First-principles data

With r²SCAN molecular dynamics, we obtain for a recoiling O atom in Si2N2O (sinoite structure, axes c < b < a, bonded to 2 Si, 200-atom cell at 0 K, kicked along [-0.39 1 -0.21], 48° from pointing at a bonded neighbour, on a line that passes 0.6 Å from the N atom 2.6 Å ahead, one trajectory after a recoil of 22.6 eV) a kinetic energy of the primary knock-on atom at 2.73 fs of 20.23 eV, a kinetic energy of the primary knock-on atom at 4.1 fs of 18.04 eV, a kinetic energy of the primary knock-on atom at 5.52 fs of 16.46 eV, a kinetic energy of the primary knock-on atom at 8.61 fs of 14.13 eV, a kinetic energy of the primary knock-on atom at 12.83 fs of 9.68 eV and a kinetic energy of the primary knock-on atom at 18.96 fs of 6.81 eV. With r²SCAN molecular dynamics, we obtain for a PKA on the In sublattice of ordered In0.5Ga0.5As (CuAu-ordered zinc-blende lattice, recoiling atom coordinated by 4 As, 144-atom supercell at 0 K, launched roughly 3° away from [-1-1-1] (67° from the nearest bonded neighbour), 2.1 Å impact parameter on the As atom 4.3 Å ahead, one trajectory, recoil energy 9.09 eV) (remark: may be off, as a trajectory didn't conserve energy well) a kinetic energy of the primary knock-on atom at 840.73 fs of 0.00 eV. With r²SCAN molecular dynamics, we obtain for a PKA on the N sublattice of Si3N4 (β-Si3N4 lattice, threefold-axis site, 3 Si nearest neighbours, 182-atom supercell, 0 K, recoil roughly along a bond, 3° off it, toward that neighbour, 3° from the closest bond direction, 87° from the c axis, line passing 0.1 Å from the Si atom 1.7 Å ahead, one trajectory after a 51.4 eV kick) a kinetic energy of the primary knock-on atom at 2.54 fs of 31.48 eV, a kinetic energy of the primary knock-on atom at 3.43 fs of 12.08 eV, a kinetic energy of the primary knock-on atom at 5.1 fs of 1.68 eV, a kinetic energy of the primary knock-on atom at 7.76 fs of 9.70 eV, a kinetic energy of the primary knock-on atom at 11.38 fs of 12.11 eV and a kinetic energy of the primary knock-on atom at 17.53 fs of 10.37 eV. Calculations on a PKA on the O sublattice of ZnGaInO4 (layered, Ga/Zn-ordered, axes b < a < c, PKA bonded to 1 Ga and 3 In, 182-atom supercell, 0 K, recoil ~3° off [001], 56° from the closest bond direction, impact parameter 1.7 Å to the O atom 4.5 Å ahead, single trajectory, recoil energy 15.7 eV) with r²SCAN molecular dynamics (remark: may be off, as a trajectory didn't conserve energy well) yield a kinetic energy of the primary knock-on atom at 27.37 fs of 2.98 eV, a kinetic energy of the primary knock-on atom at 43.29 fs of 0.70 eV, a kinetic energy of the primary knock-on atom at 63.42 fs of 0.14 eV, a kinetic energy of the primary knock-on atom at 94.01 fs of 0.02 eV, a kinetic energy of the primary knock-on atom at 139.01 fs of 0.04 eV and a kinetic energy of the primary knock-on atom at 210.26 fs of 0.00 eV. Calculations on a recoiling As atom in AlAs (F-43m) (bonded to 4 Al, 144-atom cell at 0 K, kicked about 3° off [-1-1-1], 3° from pointing at a bonded neighbour, on a line that passes 0.1 Å from the Al atom 2.5 Å ahead, one trajectory after a recoil of 11.9 eV) with r²SCAN molecular dynamics yield a kinetic energy of the primary knock-on atom at 61.25 fs of 0.04 eV, a kinetic energy of the primary knock-on atom at 92.46 fs of 0.10 eV, a kinetic energy of the primary knock-on atom at 136.29 fs of 0.79 eV, a kinetic energy of the primary knock-on atom at 204.46 fs of 0.18 eV, a kinetic energy of the primary knock-on atom at 301.86 fs of 0.04 eV and a kinetic energy of the primary knock-on atom at 452.82 fs of 0.02 eV. With r²SCAN molecular dynamics, we obtain for a PKA on the Sb sublattice of Sb2Te3 (tetradymite structure, PKA bonded to 6 Te, 140-atom supercell at 0 K, r2SCAN+rVV10 lattice, recoil along [-0.84 1 -0.16 -0.28], 14° from the nearest bond direction, impact parameter 0.8 Å with the Te atom 3.1 Å ahead, single trajectory at 10.9 eV recoil energy) a kinetic energy of the primary knock-on atom at 863.25 fs of 0.05 eV.